DFT results

DFT-r2SCAN gives RbK2AgCr2O8 in P-3m1, #164 a computed band gap of 2.63 eV. DFT (LDA) predicts that AlBN2 in P-6m2 has a computed band gap of 2.87 eV. WC gives a freestanding sheet of BN in Fmm2, #42 (1 layer) a computed band gap of 4.56 eV. Experimentally, BN (hexagonal, P63/mmc) has a band gap of 5.9 eV (monolayer, 298 K, approximate value). DFT (LDA) predicts that a sheet of HfTe2 in P-3m1 (1 layer) has a computed band gap of 0.00 eV.